We ran HISS on interstitial H near the β-Ga2O3(-201)/a-SiO2 interface (depth of 1.5 Å in amorphous SiO2 from interface 2, 1 O neighbor(s) in charge state +1, 1 Ga neighbor(s) in charge state -1) (remark: one site in one model; shallow levels aren't counted) and found that its stable charge with the Fermi level at the VBM of β-Ga2O3 is 1 e and its stable charge with the Fermi level at the CBM of β-Ga2O3 is -1 e.

We ran hybrid DFT (HSE06) on Ti on Ga's site near the interface of amorphous Al2O3 on β-Ga2O3(-201) (depth 2.3 Å in β-Ga2O3 (from interface 1)) (remark: one site in one model; shallow levels aren't counted) and found that its stable charge with the Fermi level at the VBM of β-Ga2O3 is 1 e and its stable charge with the Fermi level at the CBM of β-Ga2O3 is 0.00 e.